Calculated properties

## CuSnBi (P63mc)
HISS results
calculated band gap Eg: 0.00 eV

## rhombohedral barium metatitanate, +3% equibiaxial strain in (10-10), other strain components zero
AM05 results
calculated band gap Eg: 2.68 eV
expt.: unstrained BaTiO3 (tetragonal perovskite): band gap 3.2 eV (approximate value)

## hexagonal boron nitride, at 4 gigapascals
rev-vdW-DF2 results
calculated band gap Eg: 4.04 eV
expt.: BN (hexagonal, P63/mmc) at ambient pressure: band gap 6.4 eV (approximate)

## MgSe (magnesium selenide) (R3m), +1.6% strain applied along the [1-100] axis
HSE12 results
calculated band gap Eg: 3.90 eV
expt.: unstrained MgSe (zinc blende, F-43m): band gap 4.05 eV (300 K)